Simulation summary

When monoclinic CuCdAlTe3 (010) (space group #8) is calculated with r²SCAN+rVV10, the EA (semi-local DFT) is 3.81 eV and the semilocal ionisation potential IP = E_vac − EV is 4.79 eV.
When rhombohedral Na2HfCl6 (0001) (space group #148) is calculated with r²SCAN+rVV10, the EA (semi-local DFT) is 3.67 eV and the semilocal ionisation potential IP = E_vac − EV is 8.23 eV.
When tetragonal Ga2SnTe (110) (space group #122) is calculated with r²SCAN+rVV10, the EA (semi-local DFT) is 4.22 eV and the semilocal ionisation potential IP = E_vac − EV is 4.60 eV.
When trigonal Ge3SeS2 (11-22) (space group #156) is calculated with r²SCAN+rVV10 (remark: a learned potential puts a cut that couldn't be used 0.10 J/m² lower), the EA (semi-local DFT) is 4.18 eV and the semilocal ionisation potential IP = E_vac − EV is 4.67 eV.
When monoclinic Ag2HgI2 (100) (space group #12) is calculated with r²SCAN+rVV10 (remark: about 0.3 eV more on a face of like energy), the EA (semi-local DFT) is 4.32 eV and the semilocal ionisation potential IP = E_vac − EV is 5.44 eV.
We ran r²SCAN+rVV10 on hexagonal Ga4GeC4 (0001) (space group #186) and found that its EA (semi-local DFT) is 2.36 eV and its semilocal ionisation potential IP = E_vac − EV is 3.32 eV.
When 3R-AgInO2 (01-12) is calculated with r²SCAN+rVV10, the EA (semi-local DFT) is 4.89 eV and the semilocal ionisation potential IP = E_vac − EV is 5.65 eV.
When zircon-type ScAsO4 (100) (space group #141) is calculated with r²SCAN+rVV10, the EA (semi-local DFT) is 3.68 eV and the semilocal ionisation potential IP = E_vac − EV is 8.39 eV.
We ran r²SCAN+rVV10 on tetragonal Pb3SnTe4 (110) (space group #123) (remark: about 1.0 eV more on a face of like energy) and found that its EA (semi-local DFT) is 3.67 eV and its semilocal ionisation potential IP = E_vac − EV is 4.18 eV.
When orthorhombic SrLaInO4 (100) (space group #29) is calculated with r2SCAN meta-GGA (remark: about 1.4 eV more on a face of like energy), the EA (semi-local DFT) is 0.82 eV and the semilocal ionisation potential IP = E_vac − EV is 4.31 eV.
When inverse spinel NiFe2O4 (110) (space group #74) is calculated with r²SCAN+rVV10, the EA (semi-local DFT) is 4.72 eV and the semilocal ionisation potential IP = E_vac − EV is 5.38 eV.
When orthorhombic Bi2TiO5 (310) (space group #36) is calculated with r²SCAN+rVV10, the EA (semi-local DFT) is 3.96 eV and the semilocal ionisation potential IP = E_vac − EV is 7.10 eV.
When tetragonal TmAgMo2O8 (101) (space group #126) is calculated with r2SCAN meta-GGA (remark: 4f levels left out), the EA (semi-local DFT) is 5.01 eV and the semilocal ionisation potential IP = E_vac − EV is 8.17 eV.
We ran r²SCAN+rVV10 on the (100) surface of WSb2O6 (space group Fmm2) and found that its EA (semi-local DFT) is 4.63 eV and its semilocal ionisation potential IP = E_vac − EV is 7.04 eV.
We ran r²SCAN+rVV10 on monoclinic ZnNiSi2O6 (010) (space group #15) (remark: about 0.6 eV more on a face of like energy) and found that its EA (semi-local DFT) is 3.48 eV and its semilocal ionisation potential IP = E_vac − EV is 6.71 eV.
When cubic CdZn3Te4 (110) (space group #215) is calculated with r²SCAN+rVV10, the EA (semi-local DFT) is 3.71 eV and the semilocal ionisation potential IP = E_vac − EV is 5.39 eV.
We ran r2SCAN meta-GGA on the (100) face of fresnoite (Ba2TiSi2O8) (remark: a learned potential puts a cut that couldn't be used 0.09 J/m² lower) and found that its EA (semi-local DFT) is 2.16 eV and its semilocal ionisation potential IP = E_vac − EV is 6.55 eV.
We ran r²SCAN+rVV10 on monoclinic Sc2GeTe4 (100) (space group #12) and found that its EA (semi-local DFT) is 4.41 eV and its semilocal ionisation potential IP = E_vac − EV is 4.87 eV.
When monoclinic Ba2TiO4 (001) (space group #14) is calculated with r²SCAN+rVV10 (remark: about 1.0 eV more on a face of like energy), the EA (semi-local DFT) is -0.35 eV and the semilocal ionisation potential IP = E_vac − EV is 4.43 eV.
When monoclinic SrLa2WO7 (100) (space group #14) is calculated with r²SCAN+rVV10 (remark: about 1.1 eV more on a face of like energy), the EA (semi-local DFT) is 0.50 eV and the semilocal ionisation potential IP = E_vac − EV is 3.93 eV.
When tetragonal CdBe4Te5 (1110) (space group #119) is calculated with r²SCAN+rVV10, the EA (semi-local DFT) is 3.12 eV and the semilocal ionisation potential IP = E_vac − EV is 5.21 eV.
When tetragonal CuBe2GaS4 (110) (space group #121) is calculated with r²SCAN+rVV10 (remark: from the mean of two faces 0.3 eV apart), the EA (semi-local DFT) is 3.26 eV and the semilocal ionisation potential IP = E_vac − EV is 5.73 eV.
We ran r²SCAN+rVV10 on rock-salt MgS (100) (space group #225) and found that its EA (semi-local DFT) is 2.19 eV and its semilocal ionisation potential IP = E_vac − EV is 5.65 eV.
We ran r²SCAN+rVV10 on the (102) surface of BaCdSbF (space group P4/nmm) and found that its EA (semi-local DFT) is 3.08 eV and its semilocal ionisation potential IP = E_vac − EV is 3.64 eV.
When orthorhombic Ca2TiO4 (111) (space group #55) is calculated with r2SCAN meta-GGA (remark: the crystal distorts in a learned potential), the EA (semi-local DFT) is 1.75 eV and the semilocal ionisation potential IP = E_vac − EV is 4.86 eV.
When the (10-2) surface of Kurrol's salt (NaPO3) (space group P21/c) is calculated with r²SCAN+rVV10, the EA (semi-local DFT) is 1.78 eV and the semilocal ionisation potential IP = E_vac − EV is 7.68 eV.
We ran r2SCAN meta-GGA on tetragonal Al2SiTe (110) (space group #122) and found that its EA (semi-local DFT) is 3.85 eV and its semilocal ionisation potential IP = E_vac − EV is 5.14 eV.
When monoclinic CuAlTeSe (010) (space group #9) is calculated with r²SCAN+rVV10, the EA (semi-local DFT) is 3.47 eV and the semilocal ionisation potential IP = E_vac − EV is 5.21 eV.
We ran r²SCAN+rVV10 on orthorhombic CsSmCdSe3 (010) (space group #63) (remark: 4f levels left out) and found that its EA (semi-local DFT) is 0.86 eV and its semilocal ionisation potential IP = E_vac − EV is 3.43 eV.
We ran r²SCAN+rVV10 on tetragonal HgBeTe2 (110) (space group #122) and found that its EA (semi-local DFT) is 3.79 eV and its semilocal ionisation potential IP = E_vac − EV is 5.25 eV.
We ran r²SCAN+rVV10 on rhombohedral ZnInGaO4 (11-20) (space group #160) and found that its EA (semi-local DFT) is 4.36 eV and its semilocal ionisation potential IP = E_vac − EV is 6.11 eV.
When the (100) surface of Na3SbSe3 (space group P213) is calculated with r²SCAN+rVV10 (remark: about 0.6 eV more on a face of like energy), the EA (semi-local DFT) is 2.61 eV and the semilocal ionisation potential IP = E_vac − EV is 4.93 eV.